{"compound": "Rb6RhF12", "space_group": "P-1, No. 2", "method": "r2SCAN meta-GGA", "net magnetic moment μ [μ_B/atom]": 0.11}
{"compound": "SbP5", "space_group": "P21/m, No. 11", "method": "r2SCAN meta-GGA", "energy above the convex hull [meV per atom]": 110}
{"compound": "Si–Sc0.7Ca0.3O1.35 interface", "method": "r2SCAN meta-GGA", "remark": "a learned potential made the glass; this method failed its lab check", "insulator density [g/cm³]": 3.400, "optical dielectric constant of the insulator": 3.815}
{"compound": "TlIr2F11", "space_group": "Ibam, No. 72", "method": "r2SCAN meta-GGA", "asymmetry parameter η of the Tl EFG tensor": 0.23, "principal EFG component Vzz at the Ir site [×10²¹ V/m²]": 1.73, "asymmetry parameter η of the Ir EFG tensor": 0.43, "Ir NQCC (absolute value) [MHz]": 34.0, "highest Ir NQR frequency [MHz]": 17.5}
{"compound": "Cr2MnNi9", "space_group": "P4/mmm, No. 123", "method": "r2SCAN + SOC", "magnetic anisotropy constant K [MJ/m³]": 0.29, "anisotropy energy E_ani [meV per magnetic atom]": 0.030, "μ₀H_K [T]": 0.65, "hardness parameter κ": 0.54, "theoretical maximum energy product [kJ/m³]": 249}
{"compound": "HfZr2Ir2CuAl3", "space_group": "Amm2", "system": "193Ir Mössbauer spectrum", "method": "r2SCAN meta-GGA", "Ir quadrupole splitting [mm/s]": 6.64, "principal EFG component Vzz at the Ir site [×10²¹ V/m²]": 43.1, "asymmetry parameter η of the Ir EFG tensor": 0.04}
{"compound": "Ni12RhGa3", "space_group": "P4/mmm, No. 123", "method": "r2SCAN + SOC", "orbital moment per Rh atom (M ∥ c) [Bohr magnetons]": 0.057, "Rh orbital magnetic moment (spin quantization axis along a) [Bohr magnetons]": 0.072}
{"compound": "LaAuGe3", "space_group": "I4mm", "system": "197Au Mössbauer spectrum", "method": "r2SCAN meta-GGA", "Au quadrupole splitting [mm/s]": -0.82, "principal EFG component Vzz at the Au site [×10²¹ V/m²]": -7.73, "asymmetry parameter η of the Au EFG tensor": 0.00}